Calculated properties

Task: estimate the GW (G0W0@PBE) result for Li2GeMoO6 [R-3] (at 8 GPa).
Answer: calculated band-gap energy 3.75 eV